r²SCAN predicts that Ti2VCo3B3 [Amm2] has a volume of 10.0 Å3/atom.
r2SCAN+rVV10 gives BaCu2O3 [Cmmm] an average sound velocity v_m of 3.00 km s⁻¹, a longitudinal sound velocity along the fastest direction of 6.87 km s⁻¹, a minimum acoustic velocity v_min over all propagation directions of 1.71 km s⁻¹, a characteristic acoustic impedance of the polycrystalline material of 31.1 MRayl and an amorphous limit of the lattice thermal conductivity at 300 K from the Cahill model of 0.90 W/m·K.
r²SCAN gives a neutral vacant lithium site (VLi) in LiLuO2 [I4_1/amd] a change in net magnetic moment per vacancy of 0.00 μB.
r2SCAN+U gives Ba2CoUO6 [Fm-3m] a theoretical density of 7.50 g/cm^3 and an energy above the convex hull of competing phases of -20 meV per atom.
r²SCAN predicts that ZrSb [P6_3/mmc] has a theoretical density of 6.92 g/cm^3, an E_coh of 4.91 eV atom⁻¹ and a DOS at the Fermi level of 0.65 per eV per atom.
r2SCAN+rVV10 predicts that Cr2Mn2Ge2N [I-4m2] has a formation enthalpy of -0.28 eV atom⁻¹.
GGA-PBE gives Na2ZrCl6 [Pnnm] a volume of 29.4 Å3/atom.
r2SCAN+U predicts that Rb2CoF6 [Fm-3m] has an energy cost of F2 loss of 2.38 eV per molecule and a mass of F2 liberated in step 1 per unit mass of starting material of 5.5 %.